| Crystal | Space group | Case | Method | Remark | Result |
|---|---|---|---|---|---|
| Rh(111) + 12.1 H/nm² (adsorbed on the bare surface) | - | 0.75 nm² surface cell | rev-vdW-DF2//r2SCAN+rVV10 | its electronic state is in doubt; r2SCAN+rVV10 missed its lab check on level shifts; r2SCAN+rVV10's magnetism here may be an artefact | work function 5.42 eV; change in work function from the unmodified surface -0.02 eV |
| otherwise H-covered Si(001)-2×1 | - | reaction C2H2(g) → C2H2* (addition to dangling bonds; one C atom bonds to each site) at the two atoms of one dimer (bare Ge and bare Ge), 2.36 nm² cell | HSE06-D3(BJ)//r2SCAN+rVV10 | r2SCAN+rVV10 missed its lab check on barriers | activation barrier (from the adsorbed state) 0.30 eV; transition-state energy (relative to the separated reactants) -0.27 eV; reverse barrier 1.98 eV |
| α-Al₂O₃(0001) slab with a fluorinated surface holding 15.3 F per nm² | - | ligand transfer F* + CCl4 → Cl* + CFCl3, which hands Cl to a top Al atom (originally bonded to 3 O and 3 F), 1.37 nm² surface cell | r2SCAN+rVV10 | - | zero-point correction to the activation barrier (from the adsorbed state) -0.02 eV; zero-point correction to the transition-state energy (relative to the separated reactants) -0.01 eV; zero-point correction to the adsorption energy before reaction 0.01 eV |
| CuAu-ordered GaAlAs2 | P-4m2 | Ge on As's site, an ordered alloy | r²SCAN | - | unpaired electrons (charge 0) 1; unpaired electrons (charge -1) 0.0; local moment on the Ge atom (charge 0, in its PAW sphere) 0.09 μB |
| bilayer of α-In2Se3 (fourfold side down) midway between AbBcA BaAcB and AbBcA CbBaC stacking | - | bottom-up stacking notation, uppercase anions | r2SCAN+rVV10 | not checked against measurements; rough, as the gap is nearly or fully closed; a layer's own planes slip at some shifts, so it may keep its form only by symmetry | energy relative to AbBcA BaAcB stacking 20.81 meV per unit cell; interlayer spacing between the facing atomic planes 3.245 Å; electrostatic potential step (vacuum above minus below) -2494.3 mV |
| adsorbate-free monoclinic HfO₂(-111) surface | - | ordered monolayer of the carboxylic acid C12H22O2 (R-COOH → RCOO* + H*, R = undec-10-enyl, H* on a surface anion), 4.58 molecules per square nanometre, with 2 in the computational cell | rev-vdW-DF2 | - | number of gauche bonds in the tails 0 per cell; mean number of bonds to the surface 1.5 per molecule; mean bond length from the molecule's O to the surface's Hf 2.18 Å |
| a regular Si-O bond near the interface of HfO2/SiO2 on Si(001) | - | 1.7 Å into the amorphous SiO2 from interface 1, the upper (001) face of Si against SiO2, total charge 0, reaction: among the atoms of Si-O + H2O, a step that breaks Hf-O and O-H and forms O-H and Si-O | HISS | one path at one site in one model; an end point may not be fully relaxed; not checked against measurements | energy of the initial state relative to the neutral site alone and H2O in the gas -1.59 eV; energy of the final state relative to the neutral site alone and H2O in the gas 0.94 eV |
| BAs | F-43m | in shear on (111) along [-1-12], other stresses relaxed | r²SCAN | - | stiffness of the softest long-wavelength acoustic wave (at 24.5% shear strain) 17.7 GPa |